Calculated properties

tetragonal MgHf (No. 129) / DFT-r2SCAN / ρ 7.49 g cm⁻³ / energy above the convex hull of competing phases -7 meV per atom / crystal binding energy relative to isolated atoms 4.04 eV per atom / density of states at the Fermi level 0.38 per eV per atom
hexagonal Ba2HgO3 (No. 187) / r²SCAN+rVV10 / ΔEf -2.08 eV per atom
cubic Zr4NbZn3 (No. 229) / a learned potential, Reuss's bound at 300 K, on a structure that the potential relaxed and DFT didn't / MLIP-predicted bulk modulus (Reuss average) at 300 K 108.8 GPa
orthorhombic YGe3 (No. 63) / vdW-DF-cx / ρ 6.32 g cm⁻³ / density of states at the Fermi level 0.31 per eV per atom
rhombohedral Zr2Tc3Co (No. 166), non-spin-polarized / DFT-r2SCAN / ρ 9.17 g cm⁻³ / crystal binding energy relative to isolated atoms 6.10 eV per atom / density of states at the Fermi level 1.349 per eV per atom
hexagonal NaHg2O2I (No. 180) / DFT-r2SCAN / ρ 7.40 g cm⁻³ / energy above the convex hull of competing phases -46 meV per atom / crystal binding energy relative to isolated atoms 2.31 eV per atom
tetragonal Tl3BaInI6 (No. 107) / r²SCAN+rVV10 / calculated band-gap energy 2.03 eV
Ba2Sr2Ti3GeO12 (R-3m) / a symmetry test for piezoelectricity / maximum energy harvesting figure of merit e31,f²/ε 0.0 GPa / hydrostatic piezoelectric charge coefficient 0.0 pC/N / largest shear component of the piezoelectric tensor dij 0.0 pC/N / max. thickness-shear k² 0.0 %